DFT-r2SCAN run on gallium zinc oxide (amorphous, 1 Ga per 5 Zn), O atom (bonded to 4 Zn; 1.91 Å from the defect) at interstitial H (charge +1; as a hydroxyl; nearest metals Zn at 2.4 Å, Zn at 2.5 Å, Zn at 2.6 Å, Zn at 2.8 Å and Zn at 2.8 Å) (remark: such values missed their lab check; a learned potential made the glass) finished: ¹⁷O quadrupole coupling constant (C_Q) = 4.25 MHz, electric-field-gradient (EFG) asymmetry η = 0.76
DFT-r2SCAN run on α-aluminum oxide, As_Al, spin state with total moment 0 μB for defect charge +2 and 1 μB for defect charge +1 (remark: one charge is never the lowest (negative U); this method missed its lab check) finished: transition level ε(+2/+1) measured from the VBM = 3.04 eV, transition level ε(+2/+1) measured down from the CBM = 4.11 eV
HSE06 ΔSCF on r2SCAN+rVV10 geometries run on GaAs(100)-(2×2), ending in As dimers with one H each, N atom (in C5H16NSi, which has no bond to the surface; bonded to H, 2 C and Si) of reacted SiMe3(NMe2) (turned into C5H16NSi (with H from the slab, with no bond to the surface)), adsorbed at a surface density of 0.78 × 10¹⁴ per cm² (remark: not checked against measurements; other products may be lower) finished: N 1s binding energy shift vs. N bound to 2 C and Si in gas-phase DMATMS = 2.43 eV
r2SCAN on HSE06 geometries run on monoclinic HfO2 in P21/c, Al on Hf's site next to interstitial Cu, charge -1, spin 1/2, about C1 symmetry, nucleus: O with 4 Hf at 2.13 to 2.28 Å, 3.04 Å from the atom with the most spin (remark: this charge is never the stable one; in a test radical the isotropic part was over 25% off the all-electron value) finished: isotropic hyperfine parameter a for ¹⁷O = -16.7 MHz, ¹⁷O dipolar hyperfine coupling T (A∥ = a_iso + 2T) = -6.97 MHz